Calculated properties

compound; symmetry; system; functional; remark; result
CuPdIrTi; F-43m, No. 216; (110) facet, 10.7 Å slab; HSE06; -; work function 4.52 eV
AlRu2Mo; P4/mmm, No. 123; (110) facet, 4.2 Å slab; r2SCAN+SOC; -; density of states within about 0.2 eV of the Fermi level 0.721 states/eV per atom
CaCo2Si2; I4/mmm; (100) surface, 7.7 Å film; PBEsol; -; work function 4.15 eV
Au6Pd2Hf; C2/m, No. 12; (001) facet, 12.3 Å slab; r2SCAN+SOC; -; density of states within about 0.2 eV of the Fermi level 0.357 states/eV per atom
Pt6FeV2; P-62m, No. 189; (10-10) facet, 12.7 Å slab; r²SCAN; not the ground state; net magnetic moment 0.62 μB/atom
Mg2HgS3; Fdd2; (010) surface, 18.2 Å film; HSE06; -; theoretical smallest direct gap 2.948 eV
PbS2; Pnnm, No. 58; (001) facet, 10.9 Å slab; HSE06; -; "mean distance to the nearest neighbour 2.329 Å; distance between the film's outermost nuclei 8.684 Å; shortest distance between two atoms 2.067 Å"
Au2InSb; Pmmn, No. 59; (100) facet, 6.6 Å slab; r2SCAN+rVV10; doubtful: it includes the strain energy of another functional's geometry; surface energy 0.87 J/m2
PdRh4Sr2Sb3; P-4m2, No. 115; V_Rh⁰ defect (site 3 of 3), 30-atom host supercell, chemical potentials taken from the elemental phases; PBEsol; -; formation energy 0.00 eV
GdBaO3; R-3c, No. 167; -; PBEsol; -; "lattice constant a 6.155 Å; lattice constant c 14.79 Å"
FeTaGe; P-62m, No. 189; -; PBEsol; -; bulk modulus 237 GPa
Ti5Sb3; -; (101) surface slab, thickness ~7 Å, Hf replacing the outermost Ti atoms; LDA; -; density of states within about 0.2 eV of the Fermi level 1.076 states/eV per atom
MoTiW2S8; P3m1, No. 156; H_i⁰ defect, 48-atom supercell; vdW-DF3-opt1; -; density of states within about 0.4 eV of the Fermi level 0.152 states/eV per atom
NiCo4Rh2Ir; I4/mmm, No. 139; -; MACE-MPA-0 (machine-learned potential); -; "shear modulus (Hill average) 127.6 GPa; Young's modulus (Hill average) 324.1 GPa; elastic constant C11 427.8 GPa; elastic constant C12 95.97 GPa; elastic constant C13 176.5 GPa; elastic constant C33 355.6 GPa"
InBi2Se4I; C2/m, No. 12; Se_Bi⁰ defect, 24-atom host supercell, chemical potentials taken from the elemental phases; PET-MAD-S 1.6 (machine-learned potential); -; formation energy 2.04 eV
GaAl2B3N6; P31m, No. 157; -; r²SCAN; -; "lattice constant a 4.961 Å; lattice constant c 4.701 Å"